{"compound": "RuCs2ClBr5", "space_group": "I4mm, No. 107", "method": "r2SCAN", "theoretical bandgap energy [eV]": 0.23}
{"compound": "Y2ScP", "space_group": "R-3m, No. 166", "method": "HSE06", "theoretical bandgap energy [eV]": 0.00}
{"compound": "Mg6NiPtPd4", "space_group": "I4/mmm", "system": "-0.8% uniaxial strain along [001]", "method": "HSE06", "theoretical bandgap energy [eV]": 0.00}
{"compound": "CdBaLi2Sb2", "space_group": "C2/m, No. 12", "method": "HSEsol+SOC", "remark": "doubtful: this method may have relaxed the cell to another structure than the given one", "theoretical bandgap energy [eV]": 0.00}
{"compound": "SnZrHfS6", "space_group": "R3, No. 146", "system": "0.5 GPa", "method": "HSE06+D3(BJ)", "theoretical bandgap energy [eV]": 1.08}
{"compound": "GaCuV2", "space_group": "Pmmm, No. 47", "method": "PBEsol", "theoretical bandgap energy [eV]": 0.00}
{"compound": "AsTe2", "space_group": "C2/m", "system": "on the lattice of SbTe2", "method": "LDA", "theoretical bandgap energy [eV]": 0.00}
{"compound": "Cs4Br3I", "space_group": "Cmmm, No. 65", "method": "evGW0@r²SCAN", "theoretical bandgap energy [eV]": 6.60}